Simulation summary

[r2SCAN+rVV10] hydroxylated monoclinic HfO2(-111), with 2.3 terminal OH and 2.3 bridging OH per nm², band of the O-Si stretch of SiH bonded to Hf and two O (one mode per cell) at the reacting site after the step O-H* + SiH3(NSi2H6) → O-SiH3* + disilazane, 1.3 nm² cell (remark: the product may have lower forms): mean length of the stretching bonds = 1.707 Å, Cartesian force constant between the bond's two atoms (along the bond) = 14.8 eV/Å², share of the named motion in the band = 56 %
[PBEsol ΔSCF on r2SCAN+rVV10 geometries] dried a-SiO2 with strained, exposed Si atoms and 1.4 free OH groups per nm², C atom (bonded to 3 H and N; one of 6 alike) of intact adsorbed SiH(NMe2)3, surface coverage 0.69 nm⁻² (remark: its lab check passed, but had no case like this; one small patch, and a learned potential made the glass; the surface is metastable, as it has a lower form; at best metastable, as a reacted form is lower): core-level C 1s binding energy (from the vacuum level of the adsorbate-free surface, calibrated to one measured line) = 291.96 eV
[HSE06 on r2SCAN geometries] amorphous indium gallium zinc oxide with an atomic ratio of In:Ga:Zn = 1:3:2, Ga atom (bonded to 5 O at 1.89 to 1.98 Å), defect-free, melt-quenched sample 6 (remark: such values missed their lab check; a learned potential made the glass): quadrupole coupling C_Q of ⁷¹Ga = 15.1 MHz
[PBEsol ΔSCF on r2SCAN+rVV10 geometries] bare Ir(111), N atom (bonded to C and Ta, and to Ir of the surface) of intact adsorbed Ta(NtBu)(NEt2)3, coverage 0.63 per nm² (remark: not checked against measurements): core-level N 1s binding-energy shift (relative to N bonded to C and Ta in gaseous Ta(NtBu)(NEt2)3, after adding the adsorbate-free surface's work function) = 0.99 eV
[HSE06] wurtzite aluminum nitride in P63mc, Ru_{Al} defect, charge +2, spin 1/2, about Cs symmetry, nucleus: Al with 4 N at 1.87 to 1.96 Å, 3.2 Å from the atom with the most spin: quadrupole coupling eQVzz/h of ²⁷Al = 6.94 MHz, field-gradient asymmetry η = 0.22, net spin on the atom (in its Voronoi cell) = 0.007 electrons, net s spin on the atom (in its PAW sphere) = 0.001 electrons, net p spin on the atom (in its PAW sphere) = 0.005 electrons, net d spin on the atom (in its PAW sphere) = 0.002 electrons
[HSE06] anatase titania, Cr_{Ti} defect, charge 0, spin 1, about C2v symmetry, nucleus: O with 1 Cr at 1.89 Å and 2 Ti at 1.95 to 1.99 Å, 1.89 Å from the atom with the most spin, mean of 2 alike: isotropic ¹⁷O hyperfine coupling a = 4.48 MHz, axial ¹⁷O hyperfine coupling b (A∥ = a + 2b) = -3.32 MHz, quadrupole coupling eQVzz/h of ¹⁷O = -3.41 MHz, field-gradient asymmetry η = 0.61, net spin on the atom (in its Voronoi cell) = -0.005 electrons, net s spin on the atom (in its PAW sphere) = -0.001 electrons
[ωB97M-V//r2SCAN+rVV10] SiMe3(NMe2) adsorbed on fluorinated α-Al2O3(0001), with 5.1 terminal F and 5.1 bridging F per nm², coverage 0.73 per nm², intact (remark: not checked against measurements; a bond of the surface opens): adsorption energy (negative if bound) = -1.71 eV
[r²SCAN] FeAl in Pm-3m, cleavage on the (211) plane, cut between atomic planes 1.16 Å apart, with Fe and Al outermost on both sides (remark: a lower, probably false magnetic state was set aside): traction (at a rigid opening of 0.15 Å) = 20.1 GPa, traction (at a rigid opening of 0.3 Å) = 31.3 GPa, traction (at a rigid opening of 0.45 Å) = 36.9 GPa, traction (at a rigid opening of 0.6 Å) = 38.5 GPa, traction (at a rigid opening of 0.8 Å) = 36.8 GPa, traction (at a rigid opening of 1.05 Å) = 31.8 GPa